Calculated properties

compound	functional	remark	energy of substitutional Mo relative to the lowest-energy Mo configuration there [eV]	relative energy of the substitutional Mo–vacancy pair on Ru sites, referenced to the most stable Mo state there [eV]	relative energy of the Mo interstitial or interstitialcy, referenced to the most stable Mo state there [eV]
Mo diffusion along the (11-23)[1-100] symmetric tilt grain boundary in hcp Ru	DFT (PBEsol)	the same calculation in r2SCAN missed its lab check	0.00	1.77	1.78